Calculated properties

formula; case; functional; remark; effective electron correlation energy, U_eff, of the defect in charge state -2 [eV]; effective electron correlation energy, U_eff, of the defect in charge state -3 [eV]
interstitial carbon close to the interface of nitridated SiO2 on the polar faces of 4H-SiC; 0.6 Å into the amorphous SiO2 from interface 2, the C face, (000-1), of 4H-SiC against nitrided SiO2, bonded to 1 C + 3 Si at charge +2, bonded to 1 C + 2 Si at charge -4; HISS; "one site in one model; includes a wider rearrangement of the stack; its rebonding leaves an atom further out short of a bond; the defect moves or rebonds away from this site; not converged with the cell's size; the same calculation in HSE06 missed its lab check"; -0.36; 1.06